## freestanding Al<sub>2</sub>O<sub>3</sub> thin film with (001) surfaces and 6 cation layers derived from the bulk θ structure (C2/m), 11.8 x 2.9 x 5.6 Å reference cell for hkl, uncovered surfaces
r2SCAN+rVV10 results
remark: not checked against measurements; it may have no barrier to the lower form; only metastable
surface stress along the cell's 2.90 Å edge (positive if tensile): -0.04 N/m
surface stress perpendicular to the cell's 2.90 Å edge (positive if tensile): 8.47 N/m
magnitude of the shear surface stress along the cell's 2.90 Å edge: 0.00 N/m